AM05 predicts that Sr2LaLuF10 (space group C2) (remark: doubtful: it includes the strain energy of another functional's geometry) has an energy of mixing from SrLuF5 and SrLaF5 in the C2/c structure of 8.824 meV/atom.